formula	space group	functional	E_exf [meV/Å²]
BC8N	Pc	r2SCAN+rVV10	22.4